Computed values

Q: What does r2SCAN give for cubic Sr₆In₂N [Fm-3m]?
A: The imaginary part of the interband dielectric function at 3 eV is 8.0 and the imaginary part of the interband dielectric function at 5 eV is 4.0.

Q: What does r2SCAN give for tetragonal Ti₄Nb₃Al₉ [P4/mmm]?
A: The imaginary part of the interband dielectric function at 3 eV is 15 and the imaginary part of the interband dielectric function at 5 eV is 8.8.

Q: What does r2SCAN give for tetragonal Ca₃Ag₂Sn [P4/mmm]?
A: The imaginary part of the interband dielectric function at 3 eV is 7.1 and the imaginary part of the interband dielectric function at 5 eV is 3.6.

Q: What does r2SCAN give for tetragonal Ba₂AuZn₃Ga₄ [P-4m2]?
A: The imaginary part of the interband dielectric function at 0.5 eV is 55, the imaginary part of the interband dielectric function at 0.75 eV is 28, the imaginary part of the interband dielectric function at 1 eV is 25, the imaginary part of the interband dielectric function at 1.25 eV is 27, the imaginary part of the interband dielectric function at 1.5 eV is 24 and the imaginary part of the interband dielectric function at 2 eV is 15.

Q: What does r2SCAN give for orthorhombic NaCrAsO [Pmma]?
A: The imaginary part of the interband dielectric function at 3 eV is 9.9 and the imaginary part of the interband dielectric function at 5 eV is 5.5.

Q: What does r2SCAN give for Eu4N2HBr [R-3m]?
A: The imaginary part of the interband dielectric function at 3 eV is 3.1 and the imaginary part of the interband dielectric function at 5 eV is 4.5.

Task: estimate the r2SCAN result for Pd2PtAgB [P4/mmm].
Answer: imaginary part of the interband dielectric function at 0.5 eV 43, imaginary part of the interband dielectric function at 0.75 eV 40, imaginary part of the interband dielectric function at 1 eV 41, imaginary part of the interband dielectric function at 1.25 eV 45, imaginary part of the interband dielectric function at 1.5 eV 40 and imaginary part of the interband dielectric function at 2 eV 25

Task: estimate the r2SCAN result for cubic CaLaZnSn [F-43m].
Answer: imaginary part of the interband dielectric function at 0.5 eV 22, imaginary part of the interband dielectric function at 0.75 eV 19, imaginary part of the interband dielectric function at 1 eV 20, imaginary part of the interband dielectric function at 1.25 eV 23, imaginary part of the interband dielectric function at 1.5 eV 17 and imaginary part of the interband dielectric function at 2 eV 16

Task: estimate the r2SCAN result for tetragonal ZrIr₃Al₂ [P4/mmm].
Answer: imaginary part of the interband dielectric function at 0.5 eV 25, imaginary part of the interband dielectric function at 0.75 eV 12, imaginary part of the interband dielectric function at 1 eV 6.6, imaginary part of the interband dielectric function at 1.25 eV 5.3, imaginary part of the interband dielectric function at 1.5 eV 7.1 and imaginary part of the interband dielectric function at 2 eV 14

Q: What does r2SCAN give for tetragonal Ba₂InGa₄Al₃ [P-4m2]?
A: The imaginary part of the interband dielectric function at 3 eV is 18 and the imaginary part of the interband dielectric function at 5 eV is 4.6.

Q: What does r2SCAN give for orthorhombic Ta₃FeRu₂ [Cmmm]?
A: The imaginary part of the interband dielectric function at 0.5 eV is 61, the imaginary part of the interband dielectric function at 0.75 eV is 44, the imaginary part of the interband dielectric function at 1 eV is 37, the imaginary part of the interband dielectric function at 1.25 eV is 34, the imaginary part of the interband dielectric function at 1.5 eV is 30 and the imaginary part of the interband dielectric function at 2 eV is 22.

Q: What does r2SCAN give for Y2Mg5 [Ibam]?
A: The imaginary part of the interband dielectric function at 3 eV is 8.0 and the imaginary part of the interband dielectric function at 5 eV is 3.4.

Q: What does r2SCAN give for tetragonal LaPtCuSn₂ [P4/nmm]?
A: The imaginary part of the interband dielectric function at 0.5 eV is 37, the imaginary part of the interband dielectric function at 0.75 eV is 24, the imaginary part of the interband dielectric function at 1 eV is 17, the imaginary part of the interband dielectric function at 1.25 eV is 15, the imaginary part of the interband dielectric function at 1.5 eV is 15 and the imaginary part of the interband dielectric function at 2 eV is 16.

Q: What does r2SCAN give for orthorhombic LaRuGa₂ [Pnma]?
A: The imaginary part of the interband dielectric function at 0.5 eV is 24, the imaginary part of the interband dielectric function at 0.75 eV is 34, the imaginary part of the interband dielectric function at 1 eV is 29, the imaginary part of the interband dielectric function at 1.25 eV is 24, the imaginary part of the interband dielectric function at 1.5 eV is 22 and the imaginary part of the interband dielectric function at 2 eV is 23.

Q: What does r2SCAN give for trigonal CaLaPt₂Zn₂ [P-3m1]?
A: The imaginary part of the interband dielectric function at 0.5 eV is 50, the imaginary part of the interband dielectric function at 0.75 eV is 30, the imaginary part of the interband dielectric function at 1 eV is 29, the imaginary part of the interband dielectric function at 1.25 eV is 26, the imaginary part of the interband dielectric function at 1.5 eV is 22 and the imaginary part of the interband dielectric function at 2 eV is 12.

Q: What does r²SCAN+rVV10 give for SnSb11 [P3m1]?
A: The imaginary part of the interband dielectric function at 3 eV is 12 and the imaginary part of the interband dielectric function at 5 eV is 4.9.

Task: estimate the r2SCAN result for tetragonal CaNi₄Zn₈ [I4/mmm].
Answer: imaginary part of the interband dielectric function at 0.5 eV 58, imaginary part of the interband dielectric function at 0.75 eV 29, imaginary part of the interband dielectric function at 1 eV 21, imaginary part of the interband dielectric function at 1.25 eV 17, imaginary part of the interband dielectric function at 1.5 eV 15 and imaginary part of the interband dielectric function at 2 eV 16

Q: What does r2SCAN give for orthorhombic Mo₂MnB₂ [Immm]?
A: The imaginary part of the interband dielectric function at 3 eV is 20 and the imaginary part of the interband dielectric function at 5 eV is 13.

Task: estimate the r2SCAN result for Ti2FeAu [P4/mmm].
Answer: imaginary part of the interband dielectric function at 3 eV 16 and imaginary part of the interband dielectric function at 5 eV 8.4

Task: estimate the r2SCAN result for tetragonal HfTiCuAu [P4mm].
Answer: imaginary part of the interband dielectric function at 0.5 eV 5.3, imaginary part of the interband dielectric function at 0.75 eV 11, imaginary part of the interband dielectric function at 1 eV 29, imaginary part of the interband dielectric function at 1.25 eV 23, imaginary part of the interband dielectric function at 1.5 eV 26 and imaginary part of the interband dielectric function at 2 eV 29

Task: estimate the r2SCAN result for rhombohedral Cu [R-3m].
Answer: imaginary part of the interband dielectric function at 0.5 eV 7.6, imaginary part of the interband dielectric function at 0.75 eV 7.0, imaginary part of the interband dielectric function at 1 eV 2.8, imaginary part of the interband dielectric function at 1.25 eV 2.2, imaginary part of the interband dielectric function at 1.5 eV 2.6 and imaginary part of the interband dielectric function at 2 eV 12

Q: What does r2SCAN give for tetragonal Ca₅PtAg₄ [P4/mmm]?
A: The imaginary part of the interband dielectric function at 0.5 eV is 13, the imaginary part of the interband dielectric function at 0.75 eV is 5.5, the imaginary part of the interband dielectric function at 1 eV is 6.2, the imaginary part of the interband dielectric function at 1.25 eV is 11, the imaginary part of the interband dielectric function at 1.5 eV is 16 and the imaginary part of the interband dielectric function at 2 eV is 8.3.

Task: estimate the r2SCAN result for SrRhGa4Ge2 [P4/mmm].
Answer: imaginary part of the interband dielectric function at 3 eV 17 and imaginary part of the interband dielectric function at 5 eV 8.5

Q: What does r2SCAN give for orthorhombic Ba₂PdAuAl₄ [Amm2]?
A: The imaginary part of the interband dielectric function at 3 eV is 9.1 and the imaginary part of the interband dielectric function at 5 eV is 5.3.

Q: What does r2SCAN give for tetragonal La₂YAlO [P4/mmm]?
A: The imaginary part of the interband dielectric function at 3 eV is 8.9 and the imaginary part of the interband dielectric function at 5 eV is 5.5.

Task: estimate the r2SCAN result for Sr2MgAg6 [P-3m1].
Answer: imaginary part of the interband dielectric function at 0.5 eV 95, imaginary part of the interband dielectric function at 0.75 eV 52, imaginary part of the interband dielectric function at 1 eV 33, imaginary part of the interband dielectric function at 1.25 eV 24, imaginary part of the interband dielectric function at 1.5 eV 18 and imaginary part of the interband dielectric function at 2 eV 8.2

Task: estimate the r2SCAN result for CuAgAu3 [C2/m].
Answer: imaginary part of the interband dielectric function at 0.5 eV 77, imaginary part of the interband dielectric function at 0.75 eV 29, imaginary part of the interband dielectric function at 1 eV 12, imaginary part of the interband dielectric function at 1.25 eV 7.2, imaginary part of the interband dielectric function at 1.5 eV 5.3 and imaginary part of the interband dielectric function at 2 eV 7.1

Q: What does r²SCAN+rVV10 give for tetragonal CaLa₂Bi₉ [P4/mmm]?
A: The imaginary part of the interband dielectric function at 3 eV is 13 and the imaginary part of the interband dielectric function at 5 eV is 5.7.

Q: What does r²SCAN+rVV10 give for monoclinic Sb₃Te₂Se₂ [C2/m]?
A: The imaginary part of the interband dielectric function at 3 eV is 19 and the imaginary part of the interband dielectric function at 5 eV is 3.0.

Q: What does r2SCAN give for tetragonal TiRuRh₂ [P4/mmm]?
A: The imaginary part of the interband dielectric function at 0.5 eV is 73, the imaginary part of the interband dielectric function at 0.75 eV is 45, the imaginary part of the interband dielectric function at 1 eV is 37, the imaginary part of the interband dielectric function at 1.25 eV is 55, the imaginary part of the interband dielectric function at 1.5 eV is 43 and the imaginary part of the interband dielectric function at 2 eV is 43.

Task: estimate the r2SCAN result for monoclinic Y₄RuIr [C2/c].
Answer: imaginary part of the interband dielectric function at 0.5 eV 73, imaginary part of the interband dielectric function at 0.75 eV 39, imaginary part of the interband dielectric function at 1 eV 28, imaginary part of the interband dielectric function at 1.25 eV 27, imaginary part of the interband dielectric function at 1.5 eV 22 and imaginary part of the interband dielectric function at 2 eV 17

Task: estimate the r2SCAN result for tetragonal MgIn₂Ga₉ [P4/mmm].
Answer: imaginary part of the interband dielectric function at 0.5 eV 184, imaginary part of the interband dielectric function at 0.75 eV 110, imaginary part of the interband dielectric function at 1 eV 72, imaginary part of the interband dielectric function at 1.25 eV 55, imaginary part of the interband dielectric function at 1.5 eV 43 and imaginary part of the interband dielectric function at 2 eV 23